DFT results

DFT (PBEsol) gives AlB₂N₄Sc [Pm, No. 6] a wavenumber of the lowest-lying optical phonon at the Brillouin zone centre (negative if imaginary) of 37.77 1/cm, an average high-frequency dielectric constant of 6.138 and a n_avg (long-wavelength limit, mean over directions) of 2.478.
PET-OMAD-S (machine-learned potential) predicts that TiTa4 [R-3m] (-3.6% biaxial strain in the (0001) plane) has a wavenumber of the lowest-lying optical phonon at the Brillouin zone centre (negative if imaginary) of 92.21 1/cm.